Computed values

Q: What does r2SCAN+rVV10 give for the reaction Si-O + HBr → Si-Br + H-O of one molecule with one Si-O bond in a-Hf₂Si₂O₅N₂ (at one 1.67 Å bond picked as typical, with the attacked Si bonded to 2 O and 2 N, and the leaving O to 2 Si at an angle of 129° to the bond, in the product) (remark: a learned potential made the glass; other bonds change too)?
A: The atoms-in-molecules (AIM) charge on the Si undergoing attack is 3.01 e, the net Bader charge on the departing O is -1.48 e, the Bader charge on the Br atom of the molecule is -0.68 e and the partial charge (Bader) on the transferred H is 0.62 e.

Q: What does r2SCAN+rVV10 give for the reaction Si-O + HCl → Si-Cl + H-O of one molecule with one Si-O bond in a-HfSiO₄ (at one 1.61 Å bond picked for a low transition state, with the attacked Si bonded to 4 O, and the leaving O to 1 Si and 1 Hf at an angle of 109° to the bond, in the product) (remark: a learned potential made the glass; other bonds change too; the molecule splits at another bond first; the attacked bond doesn't fully break)?
A: The atoms-in-molecules (AIM) charge on the Si undergoing attack is 3.20 e, the net Bader charge on the departing O is -1.42 e, the Bader charge on the Cl atom of the molecule is -0.73 e and the partial charge (Bader) on the transferred H is 0.66 e.

Q: What does r2SCAN+rVV10 give for the reaction Si-C + HCl → Si-Cl + H-C of one molecule with one Si-C bond in silicon oxycarbide (amorphous, 9 at% C, 0 at% H, model formula Si₄₂C₁₀O₆₄) (at one 1.89 Å bond picked as typical, with the attacked Si bonded to 3 O and 1 C, and the leaving C to 4 Si at angles of 107°, 114° and 117° to the bond, with the molecule beside it, before it reacts) (remark: the glass is a bond-switching model)?
A: The atoms-in-molecules (AIM) charge on the Si undergoing attack is 3.14 e, the net Bader charge on the departing C is -2.73 e, the Bader charge on the Cl atom of the molecule is -0.45 e and the partial charge (Bader) on the transferred H is 0.43 e.

Q: What does r2SCAN+rVV10 give for the reaction Si-Si + NH3 → Si-NH2 + H-Si of one molecule with one Si-Si bond in amorphous silicon nitride with excess silicon and 13 at.% incorporated H (SiN:H, simulated as Si₅₂N₅₆H₁₆) (at one 2.6 Å bond picked for a low transition state, with the attacked Si bonded to 2 N and 2 Si, and the leaving Si to 1 N and 3 Si at angles of 109°, 112° and 126° to the bond, before the molecule comes) (remark: the glass is a bond-switching model)?
A: The atoms-in-molecules (AIM) charge on the Si undergoing attack is 1.58 e and the net Bader charge on the departing Si is 0.91 e.

Q: What does r2SCAN+rVV10 give for the reaction Si-O + HCl → Si-Cl + H-O of one molecule with one Si-O bond in a-Si₄O₅N₂ (at one 1.61 Å bond picked as typical, with the attacked Si bonded to 2 O and 2 N, and the leaving O to 2 Si at an angle of 167° to the bond, in the product) (remark: a learned potential made the glass)?
A: The atoms-in-molecules (AIM) charge on the Si undergoing attack is 3.11 e, the net Bader charge on the departing O is -1.51 e, the Bader charge on the Cl atom of the molecule is -0.75 e and the partial charge (Bader) on the transferred H is 0.67 e.

Task: estimate the r2SCAN+rVV10 result for the reaction Si-O + H2S → Si-SH + H-O of one molecule with one Si-O bond in OSG network (SiCOH) of composition Si₃₂C₁₆O₄₈H₃₂ whose bridging units are 25% CH₂ (at one 1.64 Å bond picked for a low transition state, with the attacked Si bonded to 3 O and 1 C, and the leaving O to 2 Si at an angle of 135° to the bond, with the molecule beside it, before it reacts) (remark: the glass is a bond-switching model).
Answer: atoms-in-molecules (AIM) charge on the Si undergoing attack 3.15 e, net Bader charge on the departing O -1.64 e, Bader charge on the S atom of the molecule 0.07 e and partial charge (Bader) on the transferred H -0.03 e

Task: estimate the r2SCAN+rVV10 result for the reaction Si-Si + NH3 → Si-NH2 + H-Si of one molecule with one Si-Si bond in amorphous SiO_x network with stoichiometry x = 1.75 (represented by Si₄₀O₇₀) (at one 2.37 Å bond picked for a low transition state, with the attacked Si bonded to 2 O and 2 Si, and the leaving Si to 3 O and 1 Si at angles of 103°, 112° and 117° to the bond, before the molecule comes) (remark: the glass is a bond-switching model).
Answer: atoms-in-molecules (AIM) charge on the Si undergoing attack 1.88 e and net Bader charge on the departing Si 2.36 e

Task: estimate the r2SCAN+rVV10 result for the reaction Si-O + H2S → Si-SH + H-O of one molecule with one Si-O bond in a-SiO₂ with OH:Si = 1:6 (Si₃₆O₇₅H₆ cell) (at one 1.61 Å bond picked as typical, with the attacked Si bonded to 4 O, and the leaving O to 2 Si at an angle of 150° to the bond, at the transition state) (remark: the glass is a bond-switching model).
Answer: atoms-in-molecules (AIM) charge on the Si undergoing attack 3.14 e, net Bader charge on the departing O -1.51 e, Bader charge on the S atom of the molecule -0.58 e and partial charge (Bader) on the transferred H 0.67 e

Q: What does r2SCAN+rVV10 give for the reaction Si-N + H2S → Si-SH + H-N of one molecule with one Si-N bond in amorphous SiOCN with 11% H (modelled as Si40O40N18C10H14) (at one 1.74 Å bond picked as typical, with the attacked Si bonded to 3 O and 1 N, and the leaving N to 1 H and 2 Si at angles of 107° and 139° to the bond, at the transition state) (remark: the glass is a bond-switching model; the attacked bond doesn't fully break)?
A: The atoms-in-molecules (AIM) charge on the Si undergoing attack is 3.16 e, the net Bader charge on the departing N is -1.77 e, the Bader charge on the S atom of the molecule is -0.39 e and the partial charge (Bader) on the transferred H is 0.35 e.

Q: What does r2SCAN+rVV10 give for the reaction Si-C + H2S → Si-SH + H-C of one molecule with one Si-C bond in hydrogenated amorphous SiC with 42 atomic percent hydrogen (simulated as Si₄₀C₄₄H₆₀) (at one 1.88 Å bond picked as typical, with the attacked Si bonded to 4 C, and the leaving C to 2 H and 2 Si at angles of 107°, 108° and 111° to the bond, in the product) (remark: the glass is a bond-switching model)?
A: The atoms-in-molecules (AIM) charge on the Si undergoing attack is 2.67 e, the net Bader charge on the departing C is -0.72 e, the Bader charge on the S atom of the molecule is -0.60 e and the partial charge (Bader) on the transferred H is 0.00 e.

Q: What does r2SCAN+rVV10 give for the reaction Si-O + H2 → Si-H + H-O of one molecule with one Si-O bond in B-doped silica glass with B/Si = 4/15 (simulated as Si₃₀B₈O₇₂) (at one 1.63 Å bond picked as typical, with the attacked Si bonded to 4 O, and the leaving O to 2 Si at an angle of 124° to the bond, at the transition state) (remark: the glass is a bond-switching model)?
A: The atoms-in-molecules (AIM) charge on the Si undergoing attack is 3.20 e, the net Bader charge on the departing O is -1.53 e, the q_Bader(attacking H of the molecule) is -0.61 e and the partial charge (Bader) on the transferred H is 0.57 e.

Q: What does r2SCAN+rVV10 give for the reaction Si-CH3 + CH3OH → Si-OCH3 + CH4 of one molecule with one Si-CH3 bond in organosilicate glass (SiCOH) with one methyl group to three Si (modelled as Si30C10O55H30) (at one 1.83 Å bond picked as typical, with the attacked Si bonded to O at 1.61, O at 1.62, O at 1.64 and C at 1.83 Å, and the leaving C to 3 H and 1 Si at angles of 110°, 111° and 112° to the bond, with the molecule beside it, before it reacts) (remark: the glass is a bond-switching model)?
A: The atoms-in-molecules (AIM) charge on the Si undergoing attack is 3.16 e, the net Bader charge on the departing C is -0.70 e, the Bader charge on the O atom of the molecule is -1.21 e and the partial charge (Bader) on the transferred H is 0.64 e.